First-principles data

Compound, Symmetry, Theory, Remark, Hole conductivity effective mass (directional harmonic mean) [m_e]
cubic Cs4K3RbTe4, P-43m, r2SCAN, doubtful, 2.297